Calculated properties

Task: estimate the HSE06@PBE result for a (100)-oriented surface of monoclinic NaInSeTe (C2/m, monoclinic) (4.0 Å thick film).
Answer: calculated Eg 2.94 eV

Task: estimate the DFT-PBE result for rhombohedral Fe2S3 (R-3c, rhombohedral).
Answer: calculated Eg 0.00 eV